DFT results

Task: estimate the transition-state theory on ωB97M(2)//PBE0-D3(BJ) result for the gas-phase reaction GeI4 + H2O → GeI3(OH) + HI (remark: not checked against measurements; the barrier from the reactants' complex may be much higher).
Answer: log10 of the pseudo-first-order rate constant in s⁻¹ at 100 Pa of co-reactant and 200 °C -8.7, log10 of the pseudo-first-order rate constant in s⁻¹ at 100 Pa of co-reactant and 300 °C -6.6 and log10 of the pseudo-first-order rate constant in s⁻¹ at 100 Pa of co-reactant and 400 °C -5.2

Q: What does transition-state theory on r²SCAN-D4//PBE0-D3(BJ) give for the gas-phase reaction VEt4 + H2O → VEt3(OH) + C2H6 (remark: not checked against measurements; the barrier from the reactants' complex may be much higher)?
A: The log10 of the pseudo-first-order rate constant in s⁻¹ at 100 Pa of co-reactant and 200 °C is -0.6, the log10 of the pseudo-first-order rate constant in s⁻¹ at 100 Pa of co-reactant and 300 °C is -0.1 and the log10 of the pseudo-first-order rate constant in s⁻¹ at 100 Pa of co-reactant and 400 °C is 0.2.

Q: What does transition-state theory on PBE0-D3(BJ) give for the gas-phase reaction Ru(EtCp)2 + H2 → Ru(EtCp)H + EtCpH (remark: not checked against measurements; the saddle lies below the separated products; oxidative addition wasn't searched)?
A: The log10 of the pseudo-first-order rate constant in s⁻¹ at 100 Pa of co-reactant and 200 °C is -26.9, the log10 of the pseudo-first-order rate constant in s⁻¹ at 100 Pa of co-reactant and 300 °C is -20.2 and the log10 of the pseudo-first-order rate constant in s⁻¹ at 100 Pa of co-reactant and 400 °C is -16.1.

Task: estimate the transition-state theory on PBE0-D3(BJ) result for the gas-phase reaction Ir(hfac)(chd) + H2 → IrH(chd) + Hhfac (chd: 1,3-cyclohexadiene, hfac: hexafluoroacetylacetonato) (remark: not checked against measurements; the saddle lies below the separated products; oxidative addition wasn't searched).
Answer: log10 of the pseudo-first-order rate constant in s⁻¹ at 100 Pa of co-reactant and 200 °C -7.6, log10 of the pseudo-first-order rate constant in s⁻¹ at 100 Pa of co-reactant and 300 °C -4.4 and log10 of the pseudo-first-order rate constant in s⁻¹ at 100 Pa of co-reactant and 400 °C -2.1

Q: What does transition-state theory on ωB97M-V//PBE0-D3(BJ) give for the gas-phase reaction NiCl2 + SiH4 → NiHCl + SiH3Cl (remark: not checked against measurements; the saddle lies below the separated products; the program warned about an electronic state; oxidative addition wasn't searched)?
A: The log10 of the pseudo-first-order rate constant in s⁻¹ at 100 Pa of co-reactant and 200 °C is -1.9, the log10 of the pseudo-first-order rate constant in s⁻¹ at 100 Pa of co-reactant and 300 °C is -0.8 and the log10 of the pseudo-first-order rate constant in s⁻¹ at 100 Pa of co-reactant and 400 °C is 0.0.

Task: estimate the transition-state theory on ωB97M(2)//PBE0-D3(BJ) result for the gas-phase reaction BiF3 + H2O → BiF2(OH) + HF (remark: not checked against measurements; the saddle lies below the separated products; the barrier from the reactants' complex may be much higher).
Answer: log10 of the pseudo-first-order rate constant in s⁻¹ at 100 Pa of co-reactant and 200 °C 1.4, log10 of the pseudo-first-order rate constant in s⁻¹ at 100 Pa of co-reactant and 300 °C 1.6 and log10 of the pseudo-first-order rate constant in s⁻¹ at 100 Pa of co-reactant and 400 °C 1.8

Task: estimate the transition-state theory on PBE0-D3(BJ) result for the gas-phase reaction TaCl5 + NH3 → TaCl4(NH2) + HCl (remark: not checked against measurements; the barrier from the reactants' complex may be much higher).
Answer: log10 of the pseudo-first-order rate constant in s⁻¹ at 100 Pa of co-reactant and 200 °C -0.1, log10 of the pseudo-first-order rate constant in s⁻¹ at 100 Pa of co-reactant and 300 °C 0.5 and log10 of the pseudo-first-order rate constant in s⁻¹ at 100 Pa of co-reactant and 400 °C 0.8

Q: What does transition-state theory on r²SCAN-D4//PBE0-D3(BJ) give for the gas-phase reaction HfCp2Cl2 + H2O → HfCp2Cl(OH) + HCl (remark: not checked against measurements; the saddle lies below the separated products; the barrier from the reactants' complex may be much higher)?
A: The log10 of the pseudo-first-order rate constant in s⁻¹ at 100 Pa of co-reactant and 200 °C is -0.5, the log10 of the pseudo-first-order rate constant in s⁻¹ at 100 Pa of co-reactant and 300 °C is -0.1 and the log10 of the pseudo-first-order rate constant in s⁻¹ at 100 Pa of co-reactant and 400 °C is 0.3.

Task: estimate the transition-state theory on ωB97M-V//PBE0-D3(BJ) result for the gas-phase reaction TaH5 + H2O → TaH4(OH) + H2 (remark: not checked against measurements; the reactants first form a complex; the barrier from the reactants' complex may be much higher).
Answer: log10 of the pseudo-first-order rate constant in s⁻¹ at 100 Pa of co-reactant and 200 °C 6.8, log10 of the pseudo-first-order rate constant in s⁻¹ at 100 Pa of co-reactant and 300 °C 6.1 and log10 of the pseudo-first-order rate constant in s⁻¹ at 100 Pa of co-reactant and 400 °C 5.6

Task: estimate the transition-state theory on r²SCAN-D4//PBE0-D3(BJ) result for the gas-phase reaction Ge(NEt2)4 + HF → GeF(NEt2)3 + HNEt2 (remark: not checked against measurements; the reactants first form a complex; the barrier from the reactants' complex may be much higher).
Answer: log10 of the pseudo-first-order rate constant in s⁻¹ at 100 Pa of co-reactant and 200 °C 2.8, log10 of the pseudo-first-order rate constant in s⁻¹ at 100 Pa of co-reactant and 300 °C 2.6 and log10 of the pseudo-first-order rate constant in s⁻¹ at 100 Pa of co-reactant and 400 °C 2.5

Q: What does transition-state theory on ωB97M-V//PBE0-D3(BJ) give for the gas-phase reaction Fe(dmap)2 + H2O → Fe(OH)(dmap) + Hdmap (dmap: 1-dimethylamino-2-propoxo) (remark: not checked against measurements; the saddle lies below the separated products; a ground state's spin is unsure; the reactants first form a complex; the barrier from the reactants' complex may be much higher)?
A: The log10 of the pseudo-first-order rate constant in s⁻¹ at 100 Pa of co-reactant and 200 °C is 3.5, the log10 of the pseudo-first-order rate constant in s⁻¹ at 100 Pa of co-reactant and 300 °C is 4.6 and the log10 of the pseudo-first-order rate constant in s⁻¹ at 100 Pa of co-reactant and 400 °C is 4.3.

Task: estimate the transition-state theory on ωB97M-V result for the gas-phase reaction NbI5 + NH3 → NbI4(NH2) + HI (remark: not checked against measurements; the barrier from the reactants' complex may be much higher).
Answer: log10 of the pseudo-first-order rate constant in s⁻¹ at 100 Pa of co-reactant and 200 °C -2.1, log10 of the pseudo-first-order rate constant in s⁻¹ at 100 Pa of co-reactant and 300 °C -1.3 and log10 of the pseudo-first-order rate constant in s⁻¹ at 100 Pa of co-reactant and 400 °C -0.8

Task: estimate the transition-state theory on ωB97M(2)//PBE0-D3(BJ) result for the gas-phase reaction TiBr4 + H2S → TiBr3(SH) + HBr (remark: not checked against measurements; the barrier from the reactants' complex may be much higher).
Answer: log10 of the pseudo-first-order rate constant in s⁻¹ at 100 Pa of co-reactant and 200 °C -7.6, log10 of the pseudo-first-order rate constant in s⁻¹ at 100 Pa of co-reactant and 300 °C -5.6 and log10 of the pseudo-first-order rate constant in s⁻¹ at 100 Pa of co-reactant and 400 °C -4.2

Task: estimate the transition-state theory on PBE0-D3(BJ) result for the gas-phase reaction WOBr4 + H2 → W(O)HBr3 + HBr (remark: not checked against measurements).
Answer: log10 of the pseudo-first-order rate constant in s⁻¹ at 100 Pa of co-reactant and 200 °C -6.9, log10 of the pseudo-first-order rate constant in s⁻¹ at 100 Pa of co-reactant and 300 °C -5.0 and log10 of the pseudo-first-order rate constant in s⁻¹ at 100 Pa of co-reactant and 400 °C -3.7

Task: estimate the transition-state theory on r²SCAN-D4//PBE0-D3(BJ) result for the gas-phase reaction Co(iPr-amd)2 + HF → CoF(iPr-amd) + HiPr-amd (iPr-amd: N,N'-diisopropylacetamidinato) (remark: not checked against measurements; the saddle lies below the separated products; the reactants first form a complex; the barrier from the reactants' complex may be much higher).
Answer: log10 of the pseudo-first-order rate constant in s⁻¹ at 100 Pa of co-reactant and 300 °C 6.2 and log10 of the pseudo-first-order rate constant in s⁻¹ at 100 Pa of co-reactant and 400 °C 5.6

Q: What does transition-state theory on ωB97M-V//PBE0-D3(BJ) give for the gas-phase reaction Mg(NEt2)2 + NH3 → Mg(NH2)(NEt2) + HNEt2 (remark: not checked against measurements; the saddle lies below the separated products; the reactants first form a complex; the barrier from the reactants' complex may be much higher)?
A: The log10 of the pseudo-first-order rate constant in s⁻¹ at 100 Pa of co-reactant and 200 °C is 6.6, the log10 of the pseudo-first-order rate constant in s⁻¹ at 100 Pa of co-reactant and 300 °C is 5.8 and the log10 of the pseudo-first-order rate constant in s⁻¹ at 100 Pa of co-reactant and 400 °C is 5.3.

Task: estimate the transition-state theory on ωB97M-V//PBE0-D3(BJ) result for the gas-phase reaction Co(EtCp)2 + H2 → Co(EtCp)H + EtCpH (remark: not checked against measurements; a ground state's spin is unsure; the products need a change of spin; oxidative addition wasn't searched).
Answer: log10 of the pseudo-first-order rate constant in s⁻¹ at 100 Pa of co-reactant and 200 °C -13.0, log10 of the pseudo-first-order rate constant in s⁻¹ at 100 Pa of co-reactant and 300 °C -10.1 and log10 of the pseudo-first-order rate constant in s⁻¹ at 100 Pa of co-reactant and 400 °C -8.0

Task: estimate the transition-state theory on r²SCAN-D4//PBE0-D3(BJ) result for the gas-phase reaction GeEt4 + NH3 → GeEt3(NH2) + C2H6 (remark: not checked against measurements; the barrier from the reactants' complex may be much higher).
Answer: log10 of the pseudo-first-order rate constant in s⁻¹ at 100 Pa of co-reactant and 200 °C -21.5, log10 of the pseudo-first-order rate constant in s⁻¹ at 100 Pa of co-reactant and 300 °C -17.2 and log10 of the pseudo-first-order rate constant in s⁻¹ at 100 Pa of co-reactant and 400 °C -14.1

Q: What does transition-state theory on PBE0-D3(BJ) give for the gas-phase reaction BF3 + NH3 → BF2(NH2) + HF (remark: not checked against measurements; the barrier from the reactants' complex may be much higher)?
A: The log10 of the pseudo-first-order rate constant in s⁻¹ at 100 Pa of co-reactant and 200 °C is -3.2, the log10 of the pseudo-first-order rate constant in s⁻¹ at 100 Pa of co-reactant and 300 °C is -2.1 and the log10 of the pseudo-first-order rate constant in s⁻¹ at 100 Pa of co-reactant and 400 °C is -1.3.

Task: estimate the transition-state theory on ωB97M-V//PBE0-D3(BJ) result for the gas-phase reaction SiMe3(NHSiMe3) + HF → SiMe2F(NHSiMe3) + CH4 (remark: not checked against measurements; the barrier from the reactants' complex may be much higher).
Answer: log10 of the pseudo-first-order rate constant in s⁻¹ at 100 Pa of co-reactant and 200 °C -11.4, log10 of the pseudo-first-order rate constant in s⁻¹ at 100 Pa of co-reactant and 300 °C -9.0 and log10 of the pseudo-first-order rate constant in s⁻¹ at 100 Pa of co-reactant and 400 °C -7.4

Task: estimate the transition-state theory on ωB97M-V result for the gas-phase reaction BiBr3 + H2O → BiBr2(OH) + HBr (remark: not checked against measurements; the saddle lies below the separated products; the barrier from the reactants' complex may be much higher).
Answer: log10 of the pseudo-first-order rate constant in s⁻¹ at 100 Pa of co-reactant and 200 °C -3.3, log10 of the pseudo-first-order rate constant in s⁻¹ at 100 Pa of co-reactant and 300 °C -2.2 and log10 of the pseudo-first-order rate constant in s⁻¹ at 100 Pa of co-reactant and 400 °C -1.4

Q: What does transition-state theory on ωB97M-V//PBE0-D3(BJ) give for the gas-phase reaction SiH2I2 + HF → SiHFI2 + H2 (remark: not checked against measurements; the barrier from the reactants' complex may be much higher)?
A: The log10 of the pseudo-first-order rate constant in s⁻¹ at 100 Pa of co-reactant and 200 °C is -11.0, the log10 of the pseudo-first-order rate constant in s⁻¹ at 100 Pa of co-reactant and 300 °C is -8.5 and the log10 of the pseudo-first-order rate constant in s⁻¹ at 100 Pa of co-reactant and 400 °C is -6.7.

Q: What does transition-state theory on CCSD(T)//PBE0-D3(BJ) give for the gas-phase reaction SiH2I2 + HF → SiH2FI + HI (remark: not checked against measurements; the barrier from the reactants' complex may be much higher)?
A: The log10 of the pseudo-first-order rate constant in s⁻¹ at 100 Pa of co-reactant and 200 °C is -9.2, the log10 of the pseudo-first-order rate constant in s⁻¹ at 100 Pa of co-reactant and 300 °C is -7.0 and the log10 of the pseudo-first-order rate constant in s⁻¹ at 100 Pa of co-reactant and 400 °C is -5.5.

Task: estimate the transition-state theory on ωB97M-V//PBE0-D3(BJ) result for the gas-phase reaction NbMe5 + H2O → NbMe4(OH) + CH4 (remark: not checked against measurements; the barrier from the reactants' complex may be much higher).
Answer: log10 of the pseudo-first-order rate constant in s⁻¹ at 100 Pa of co-reactant and 200 °C -0.2, log10 of the pseudo-first-order rate constant in s⁻¹ at 100 Pa of co-reactant and 300 °C 0.2 and log10 of the pseudo-first-order rate constant in s⁻¹ at 100 Pa of co-reactant and 400 °C 0.5